DFT results

compound	symmetry	functional	total energy with respect to the I41/amd-ordered phase [meV per atom]
LiSbSe2	Pmmn	r2SCAN	7.363